First-principles data

PBEsol on HSE06 geometries run on polar orthorhombic HfO2 (No. 29), Ti substitutional on Hf adjacent to a Zr substitutional on Hf, charge -2, spin 1, about C1 symmetry, nucleus: Hf with 7 O at 2.06 to 2.28 Å, 3.51 Å from the atom with the most spin (remark: hardly checked against measurements for such a metal; the electron may be partly the host's own; the isotropic part lacks core polarization) finished: A_iso(¹⁷⁷Hf) = 3.14 MHz, ¹⁷⁷Hf anisotropic hyperfine parameter b (A∥ = a + 2b) = 0.14 MHz